{"compound": "Nb(AsF6)F4", "space_group": "P-1", "method": "r2SCAN and r2SCAN+rVV10", "ωLO,max [1/cm]": 799}
{"compound": "Ba4Nb2WO12", "space_group": "R3m", "method": "r2SCAN meta-GGA", "ωLO,max [1/cm]": 877}